First-principles data

1. ordered MgSi0.5Ge0.5O3 [Cm]: PBEsol (remark: doubtful: the cell and its end members may not have kept one structure) mixing enthalpy with respect to Cm MgSiO3 and Cm MgGeO3 -23.75 meV atom⁻¹